compound  space group  method  formation energy [eV per atom]
tetragonal SrMg₂Pd₂  I4/mmm  DFT (r2SCAN)  -0.46